With r2SCAN meta-GGA, we obtain for AgCdICl₂ (space group Cm) an ω_max(Γ) of the simulation cell of 239.1 1/cm. Calculations on MnFe₂Co₃ (space group P4/mmm) ((110) plane strained biaxially by -2.4%) with r2SCAN meta-GGA yield a net magnetic moment μ of 2.33 μB/atom. With r2SCAN+rVV10, we obtain for BSe (boron monoselenide) (space group R3̄m) a calculated minimum vertical band gap of 3.244 eV. With GGA-PBEsol, we obtain for Pd₂In₃ (space group P3̄m1) an average DOS within approximately ±0.2 eV of the Fermi level of 0.297 states/eV per atom. With HSEsol, we obtain for SbTe₅ (space group P2/m) ((001) plane strained biaxially by +1%) a calculated E_gap of 0.00 eV. With MVS, we obtain for Tl₂PbICl₃ (space group Cm) (remark: doubtful) a hole effective mass (harmonic mean over directions) of 0.990 mₑ. Calculations on Li₂CdBr₄ (space group P4̄2m) with DSH yield a calculated E_gap of 6.17 eV. With BEEF-vdW, we obtain for Pt3Pd (space group Pm-3m) (on the lattice of Pt3Ag) (remark: doubtful) a mean Fermi speed of 2.536 10⁵ m/s.